Cs$_2$Ga$_2$Sb$_2$O$_7$ (space group P$\bar{3}$m1, trigonal)
functional: r2SCAN
volume: 20 Å³ per atom

K$_3$Mg$_2$AsO$_6$ (space group C2/m, monoclinic)
functional: r2SCAN
volume: 12 Å³ per atom

TlPb$_2$NpBr$_8$ (space group P2/m, monoclinic)
functional: r²SCAN+rVV10
calculated band gap: 1.8 eV

Zr$_6$CrSb$_2$ (space group P$\bar{6}$2m, hexagonal)
functional: r2SCAN
bulk modulus: 106 GPa

Tl$_2$CaMgBr$_6$ (space group R$\bar{3}$, rhombohedral)
functional: HSE06
calculated band gap: 4.7 eV

Na$_4$NdHo$_3$Te$_8$ (space group R$\bar{3}$m, rhombohedral)
functional: HSE06
remark: 4f levels left out
calculated band gap with spin-orbit coupling: 1.44 eV

Y$_2$Pt$_2$Si (space group C2/c, monoclinic)
functional: r2SCAN
mean Bader charge (Y): 1.72 e
mean Bader charge (Pt): -1.65 e
mean Bader charge (Si): -0.15 e

LiNbO3-type MnSnO$_3$
functional: HSE06
calculated least direct gap: 2.16 eV
calculated band gap with spin-orbit coupling: 2.05 eV

C$_{10}$H$_{14}$ClN$_5$O$_4$ (space group P2$_1$/m, monoclinic)
functional: r²SCAN+rVV10
electron density of states mass: 8.1 m_e
effective density of conduction states at 300 K: 5.8e+20 per cm³
distance to the next conduction band: 0.00 eV
hole mass: 18 m_e
hole density of states mass: 12 m_e
effective density of valence states at 300 K: 1.1e+21 per cm³

BaZnSi$_3$O$_8$ (space group P$\bar{1}$, triclinic)
functional: r2SCAN
shear modulus: 32.3 GPa
Young's modulus: 85.7 GPa
Poisson ratio: 0.33
density: 3.64 g/cm³
hydrostatic bulk modulus: 78.5 GPa
universal anisotropy index: 1.2

CdZnSi2P4 (space group I-4)
functional: r2SCAN
electron mass (in the ab plane): 0.34 m_e
electron mass (along c): 0.95 m_e

Hf$_6$P$_2$N (space group C2/m, monoclinic)
functional: r2SCAN
volume: 17 Å³ per atom